First-principles data

- Si0.5Ge0.5(100)-(2×1), with one H on each dimer atom, reaction Si-H* + MoO2Cl2 → Si-Cl* + MoHO2Cl, 1.22 nm² cell: r2SCAN+rVV10 (remark: one random arrangement of the alloy) Si–Cl separation at the saddle point for the bond that forms 2.42 Å, Mo–H separation at the saddle point for the bond that forms 1.83 Å, Si–H separation at the saddle point for the bond that breaks 1.74 Å, lower bound on the imaginary frequency along the reaction coordinate at the transition state 62 cm⁻¹